Computed values

Compound  Symmetry  Functional  Average bond length from Hg to its 2 closest atoms [Å]
HgSb₂S₄  C2/m  r2SCAN+D3(BJ)  2.356